When the gas-phase reaction RhF6 → RhF4 + F2 is calculated with CCSD(T)//PBE0-D3(BJ) (remark: not checked against measurements; the program warned about an electronic state; a large T1 diagnostic), the reaction enthalpy Δ_rH at T = 298 K is 155.5 kJ mol⁻¹.
When the gas-phase protolysis SiF2(NH2)2 + NH3 → SiF(NH2)3 + HF is calculated with CCSD(T)//ωB97X-D3(BJ), the enthalpy change of the reaction at 298 K is 90.8 kJ mol⁻¹.
When the gas-phase reaction BH2CH3 + H2 → BH3 + CH4 is calculated with PW6B95-D3(BJ)//ωB97X-D3(BJ), the enthalpy change of the reaction at 298 K is -1.5 kJ mol⁻¹.
When the protolytic ligand substitution of Ti(CH3)Cl3(g) with (CH3)2NNH2(g) that produces Ti(CH3N(CH3)NH)(CH3)Cl2(g) and releases HCl(g) is calculated with CCSD(T)//ωB97X-D3(BJ) (remark: the same calculation in ωB97M-V missed its lab check on transition metals' reaction enthalpies), the enthalpy change of the reaction at 298 K is 4.7 kJ mol⁻¹.
We ran r2SCAN-D4//ωB97X-D3(BJ) on the gas-phase abstraction Pt(acac)2 + CH3 → Pt(CH3C(O)CHC(CH2)O)(acac) + CH4 (acac: acetylacetonate) (remark: the same calculation in ωB97M-V missed its lab check on transition metals' reaction enthalpies) and found that its enthalpy change of the reaction at 298 K is -51.3 kJ mol⁻¹.
We ran ωB97M-V//ωB97X-D3(BJ) on the gas-phase abstraction Ru(acac)3 + OH → Ru(CH3C(O)CHC(CH2)O)(acac)2 + H2O (acac: acetylacetonate) (remark: this method missed its lab check on transition metals' reaction enthalpies) and found that its enthalpy change of the reaction at 298 K is -99.0 kJ mol⁻¹, its Gibbs free energy of the products relative to the reactants at 100 °C and 1 bar is -100.7 kJ mol⁻¹, its Gibbs free energy of the products relative to the reactants at 200 °C and 1 bar is -101.4 kJ mol⁻¹, its Gibbs free energy of the products relative to the reactants at 300 °C and 1 bar is -102.1 kJ mol⁻¹ and its Gibbs free energy of the products relative to the reactants at 400 °C and 1 bar is -102.9 kJ mol⁻¹.
When the gas-phase reaction WF4I2 + HI → WF3I3 + HF is calculated with CCSD(T)//ωB97X-D3(BJ) (remark: the same calculation in ωB97M-V missed its lab check on transition metals' reaction enthalpies), the enthalpy change of the reaction at 298 K is 35.3 kJ mol⁻¹.
When the homogeneous gas-phase silylation step GaF3 + SiHCl3 → Ga(SiCl3)F2 + HF is calculated with r2SCAN-D4//ωB97X-D3(BJ) (remark: not checked against measurements), the enthalpy change of the reaction at 298 K is 48.1 kJ mol⁻¹.